First-principles data

According to PBEsol ΔSCF on r2SCAN+rVV10 geometries, a surface Si atom (bonded to H and 2 Si, and to O of the adsorbate; 0.1 Å above the adsorbate-free surface's top heavy atom) beside reacted CF3COOH (inserted into a surface Si-Si bond) on H/Si(100)-(2×1) (1 ML, one H per dimer atom) (coverage 0.85 per nm²) (remark: other products may be lower) has a Si 2p3/2 core-electron binding energy (CEBE) from the adsorbate-free substrate's vacuum level on a scale anchored to one measured line of 105.09 eV and a silicon 2p3/2 core-electron binding energy shift (ΔCEBE) from the same level in the substrate of 1.10 eV.